Calculated properties

When the reaction NH3 → NH2* + H* (dissociative adsorption) on uncovered GaN(10$\bar{1}$0) surface (periodic surface cell, 0.99 nm²) is calculated with transition-state theory on r2SCAN+rVV10 (remark: this method missed its lab check on barriers), the lg(k/s⁻¹), adsorbed state → TS, at 100 °C is 11.7, the lg(k/s⁻¹), adsorbed state → TS, at 200 °C is 11.9, the lg(k/s⁻¹), adsorbed state → TS, at 300 °C is 12.0 and the lg(k/s⁻¹), adsorbed state → TS, at 400 °C is 12.1.